Calculated properties

Calculations on Zn3HfRh8 in P3m1, No. 156 with PET-MAD-S 1.6 (machine-learned potential) yield a softest optical mode frequency at q = 0 (negative if unstable) of -90.59 1/cm.